compound; space group; case; method; remark; highest Γ-point phonon frequency [cm-1]
α-IrV; -; uniaxially strained by +2.4% along [010]; HSE06; without LO-TO splitting; 391
Al2In3PSb4; R3m, #160; -; PET-OMat-S (machine-learned potential); without LO-TO splitting; 402